[RPBE ΔSCF on r²SCAN+rVV10 geometries] bare Co(0001), surface Co atom (bonded to 9 Co, and to As of the adsorbate; 0.1 Å above the adsorbate-free surface's top heavy atom) beside intact adsorbed AsH3, coverage 1.19 per nm² (remark: its lab check passed, but had no case like this; its calibration, in a metal, may not carry over; at best metastable, as a reacted form is lower; about the mean of a spin-split line): EB(Co 2p3/2) (EF = 0, calibrated to one experimental line) = 778.26 eV
[harmonic transition-state theory on RPBE//rev-vdW-DF2] reaction Si2H6* → 2 SiH3* on Si-terminated CoSi2(111) precovered with 3.4 acac per nm², 1.49 nm² cell, acac: acetylacetonate (remark: the layer has a lower arrangement that the search missed; the barrier may be too high, as the path starts above the reactants' lowest state; the surface itself rearranges; the layer rearranges into a higher form than its reference, and a lower one may exist; the barrier may be too low, as DFT didn't follow the whole path): log10 of the reactive sticking coefficient at 300 °C, neglecting site blocking by the layer = -28.6
[ωB97M-V/C-PCM//B3LYP-D4] aqueous oxidation of the Si-H bond of SiH2(CH3)-H (a cluster model of hydrogen-rich SiC or SiCO) by HO2⁻, 3 further explicit waters, etchant at 1 mol/L, multistep oxidation (remark: this method missed its lab check): largest free energy barrier at 25 °C measured from the reactants or any preceding minimum = 81.1 kJ/mol, log10(k_Eyring/s⁻¹) per bond at 25 °C with 1 mol/L etchant = -1.4
[rev-vdW-DF2//r²SCAN+rVV10] β-Si3N4(0001) with 6.0 NH2 and 6.0 NH per nm², reaction N-H* + N-Sn(NMe2)3* → (N)2Sn(NMe2)2* + HNMe2 (later ligand exchange; following N-H* + Sn(NMe2)4 → N-Sn(NMe2)3* + HNMe2; the grafted Sn is bonded to one NH of the surface), 1.50 nm² cell (remark: not checked against measurements; may be largely strain): reaction energy to the separated products = 0.52 eV, energy of reaction to the adsorbed products, without desorption = 0.23 eV, energy cost of releasing the product molecule from the surface into the gas phase = 0.29 eV
[r²SCAN+rVV10] Mo(110) at a terrace loading of 8.0 F/nm², etch step *MoF5 + *F → MoF6(g) (the Mo is an adatom, and takes F from the terrace), 1.12 nm² cell (remark: the saddle may be that of another motion): change in zero-point energy from initial state to transition state = 0.00 eV
[LDA] Nd-substituted rutile TiO2 (16-f.u. supercell, 2 Nd_Ti, 1 oxygen vacancy), lowest arrangement found, stress-free, space group P1, the ideal rutile cell's axes a ≤ b (remark: the same calculation in r2SCAN+rVV10 missed its lab check; the rutile cell is partly reconstructed; the rutile cell can't hold a distortion that may lower it; the cell is polar, so this may be a frozen ferroelectric's response; undoped rutile TiO2 comes out much too soft): fractional soft-mode contribution to ε_ion along a = 0.15
[r²SCAN with a full core hole] amorphous mixed oxide of indium, gallium and zinc in the atomic proportions 1:3:2, O atom (neighbours Ga at 1.83 Å (which has 4 O), Ga at 1.85 Å (4 O), Zn at 1.96 Å (4 O)), defect-free, quenched sample 7, 1 eV broadening, energy scale calibrated to ZnO's measured peak (remark: not checked against measurements; a learned potential made the glass): σ_peak (O K-edge absorption, 1st of 2 peaks) = 1.29 Mb, O K-edge XAS peak cross-section (peak 2 of 2) = 0.92 Mb
[rev-vdW-DF2//r²SCAN+rVV10] hydroxylated α-cristobalite SiO2(101) with 4.9 single silanols per nm², etch step (*O)2(*S)SiF + HF(g) + NH3(g) → (*O)(*S)SiF2 + *OH + NH3(g) (HF breaking the Si-O back bond, with NH3 as the proton's relay; S in place of one of the site's O neighbours), 1.63 nm² cell (remark: r2SCAN+rVV10 missed its lab check on barriers; a higher saddle may lie on the way; the saddle covers only a later part of the step): activation energy Ea, referenced to the adsorbed state = 1.27 eV, ETS − E_separated reactants = -0.38 eV
[PBEsol on r²SCAN geometries] Al_W substitutional defect in amorphous W64B20N16, mean over sites (remark: not checked against measurements; a learned potential made the glass; only 2 sites gave a value; sites were chosen for an easy hop of the host's atom): dopant–vacancy pair binding energy, adjacent W vacancy, positive if attractive = 0.09 eV
[PBEsol ΔSCF on r²SCAN+rVV10 geometries] bare monoclinic-phase HfO2 (-111) substrate, surface Hf atom (bonded to 6 O, and to F of the adsorbate; 1.1 Å below the adsorbate-free surface's top heavy atom; one of 3 alike) beside reacted TaF5 (split into F4Ta (on Hf and O) and F (on Hf)), coverage 0.76 per nm² (remark: its lab check passed, but had no case like this; other products may be lower; less sure for a transition metal in a compound): XPS chemical shift of Hf 4f7/2 from the substrate component = 0.06 eV
[r2SCAN] rock salt ZnO with Se on 4.17% of the anion sites, stress-free, Zn48O46Se2 cell (remark: not checked against measurements): lattice constant a = 4.324 angstrom
[r2SCAN] amorphous GaZnO_x (Ga/Zn = 1/5), Zn atom (bonded to 4 O; 3.49 Å from the defect) at an O vacancy with one H 2.6 Å away (charge -1; as H on metal; the missing O was bonded to 1 Ga and 2 Zn; the metals nearest to the vacant site are Zn at 1.4 Å, Zn at 1.5 Å, Zn at 1.8 Å, Ga at 2.5 Å and Zn at 2.9 Å) (remark: not checked against measurements; a learned potential made the glass; it may ionize in a larger cell; metals trap two of the electrons, and in HSE06 such forms are almost never as stable as charge +1; without the cell's charged background, about 0.2 eV higher per unit of positive charge; with the core hole its sign may differ): initial-state Zn 1s core-level binding energy shift relative to the Zn average in the defect-free film = 0.34 eV, initial-state Zn 1s core-level binding energy shift relative to the same atom in the defect-free structure = -0.10 eV